{"formula": "InSe(0001) [P6_3/mmc]/orthorhombic AlGaN2(010) [wurtzite (10-10)] heterointerface", "xc": "r²SCAN+rVV10 with HSE06 band edges", "valence band offset of InSe with respect to AlGaN2 [eV]": 0.82, "conduction band offset of InSe with respect to AlGaN2 [eV]": -2.45}
{"formula": "tetragonal AlInAs2(100) [zincblende (110)]/hexagonal AgCoO2(10-10) heterointerface", "xc": "r²SCAN+rVV10 with HSE06 band edges", "valence band offset of AlInAs2 with respect to AgCoO2 [eV]": 1.27, "conduction band offset of AlInAs2 with respect to AgCoO2 [eV]": -0.13}
{"formula": "orthorhombic YF3(010)/tetragonal Ga2AsP(112) [zincblende (110)] heterointerface", "xc": "r²SCAN+rVV10 with HSE06 band edges", "valence band offset of YF3 with respect to Ga2AsP [eV]": -5.69, "conduction band offset of YF3 with respect to Ga2AsP [eV]": 2.86}
{"formula": "P-6m2 InSe(0001) on P-31m CaSb2O6(10-11)", "xc": "r²SCAN+rVV10 with HSE06 band edges", "valence band offset of InSe with respect to CaSb2O6 [eV]": 2.74, "conduction band offset of InSe with respect to CaSb2O6 [eV]": -0.97}
{"formula": "Pnma SrHfO3(010) on Fm-3m MgO(100)", "xc": "r²SCAN+rVV10 with HSE06 band edges", "valence band offset of SrHfO3 with respect to MgO [eV]": -0.28, "conduction band offset of SrHfO3 with respect to MgO [eV]": -1.23}
{"formula": "cubic BeS(100)/cubic BAs(100) heterointerface, fit 3", "xc": "r²SCAN+rVV10 with dielectric-dependent hybrid r²SCAN band edges", "remark": "this method missed its lab check", "valence band offset of BeS with respect to BAs [eV]": -2.05, "conduction band offset of BeS with respect to BAs [eV]": 0.90}
{"formula": "I-42d AgInS2(110) on I-42d CdGeAs2(110)", "xc": "r²SCAN+rVV10", "remark": "not checked against measurements", "valence band offset of AgInS2 with respect to CdGeAs2 [eV]": -0.62, "conduction band offset of AgInS2 with respect to CdGeAs2 [eV]": 0.05}
{"formula": "cubic NaF(100)/cubic ZrO2(111) heterointerface", "xc": "r²SCAN+rVV10 with HSE06 band edges", "valence band offset of NaF with respect to ZrO2 [eV]": -2.32, "conduction band offset of NaF with respect to ZrO2 [eV]": 1.52}
{"formula": "tetragonal NiF2(110)/cubic ZnS(110) heterointerface", "xc": "r²SCAN+rVV10 with HSE06 band edges", "valence band offset of NiF2 with respect to ZnS [eV]": -2.32, "conduction band offset of NiF2 with respect to ZnS [eV]": 0.27}
{"formula": "I-42d CuGaS2(101) on Pnma CaSnO3(010)", "xc": "r²SCAN+rVV10 with HSE06 band edges", "valence band offset of CuGaS2 with respect to CaSnO3 [eV]": 2.46, "conduction band offset of CuGaS2 with respect to CaSnO3 [eV]": 0.44}
{"formula": "Pmc21 ScAlN2(010) [wurtzite (10-10)] on Fm-3m PbTe(100)", "xc": "r²SCAN+rVV10 with HSE06 band edges", "valence band offset of ScAlN2 with respect to PbTe [eV]": -1.14}
{"formula": "P-3m1 SrZn2P2(10-11) on P63mc GaN(10-10)", "xc": "r²SCAN+rVV10 with HSE06 band edges", "valence band offset of SrZn2P2 with respect to GaN [eV]": 1.66, "conduction band offset of SrZn2P2 with respect to GaN [eV]": -0.10}